{"formula": "CuSbOS", "sg": "P4/nmm", "xc": "DFT-r2SCAN", "⟨q_Bader⟩(Cu) [e]": 0.48, "⟨q_Bader⟩(Sb) [e]": 1.80, "⟨q_Bader⟩(O) [e]": -1.28, "⟨q_Bader⟩(S) [e]": -1.00}
{"formula": "Y4Ge2N", "sg": "I4/mmm", "xc": "DFT-r2SCAN", "average volume of yttrium atoms by Bader partitioning [Å³]": 16.6, "average volume of germanium atoms by Bader partitioning [Å³]": 39.2, "average volume of nitrogen atoms by Bader partitioning [Å³]": 14.8}